{"compound": "Hf4TiSe10", "system": "two-dimensional (2D) nanosheet, biaxially strained in plane by +2%", "method": "LAK", "ionization potential [eV]": 6.06}
{"compound": "hexagonal InScBiI", "space_group": "#187", "method": "rev-vdW-DF2", "atomic volume [Å³/atom]": 32.5}
{"compound": "WNbCo6", "space_group": "P4/mmm", "method": "PBEsol", "D(E) averaged from about 0.2 eV below to about 0.2 eV above E_F [states/eV per atom]": 0.964}
{"compound": "orthorhombic AlB3N3P", "space_group": "#25", "method": "HSE06@PBE", "calculated E_gap [eV]": 2.29}
{"compound": "cubic TiNbN2", "space_group": "#227", "method": "PBE", "longitudinal wave speed c_L in a polycrystal [km s⁻¹]": 8.527, "polycrystalline shear wave velocity [km s⁻¹]": 4.751, "Debye temperature (elastic) [K]": 726.4}
{"compound": "Cu2GaAlO4", "space_group": "P-3m1", "method": "PBEsol", "electron effective mass [mₑ]": 0.55}
{"compound": "monoclinic Fe2PtPdNi2", "space_group": "#10", "method": "PBE", "atomic volume [Å³/atom]": 13.0}
{"compound": "cubic Li3VS4", "space_group": "#215", "method": "PET-OMat-S (machine-learned potential)", "atomic volume [Å³/atom]": 26.5}